Within PBEsol, Zn2MgSr (R-3m, No. 166) is found to have an E_f of -0.13 eV per atom.
Al4PtIr3 (P4/mmm, No. 123) was studied in MVS, where its mean density of states in a window of roughly ±0.4 eV centred on EF equals 0.155 states/eV per atom.
Within HISS, the (11-20) facet of Cu4NiPtCo2 (P3m1, No. 156) (thickness t = 5.1 Å) is found to have a mean density of states in a window of roughly ±0.2 eV centred on EF of 0.263 states/eV per atom, a DOS spin polarization near EF of -8.90 % and a largest single-site spin moment (m_max) of 1.980 μB.
Within mBEEF, the (110) facet of RhNbTaTi (P4mm, No. 99) (thickness t = 6.7 Å) (remark: doubtful: it includes the strain energy of another functional's geometry) is found to have a surface energy per unit area of 2.29 J/m².
Pd5Co3 (P4/mmm, No. 123) was studied in r2SCAN, where its mean density of states in a window of roughly ±0.4 eV centred on EF equals 0.807 states/eV per atom, its DOS spin polarization near EF equals -63.35 % and its largest single-site spin moment (m_max) equals 2.213 μB.
Within PBEsol, Y3Si (Pnma) is found to have an E_f of -0.46 eV per atom.
Within WC, the (110) surface of Hf3Mn2Fe (P4/mmm) (8.8 Å film) is found to have a net spin moment of 0.59 μ_B/atom.
In2ZnSeS3 (Cm, No. 8) was studied in B1WC (remark: doubtful: it includes the strain energy of another functional's geometry), where its mixing energy relative to ZnIn2Se4 and ZnIn2S4 in the P-42m structure equals 2.239 meV per atom.